* Ca3Sc4O8 (space group C2/m), (110) surface: r2SCAN γ_surf 1.19 J/m²
* LuHf₃C₄(131) surface (space group Cmmm, #65): r2SCAN γ_surf 2.37 J/m²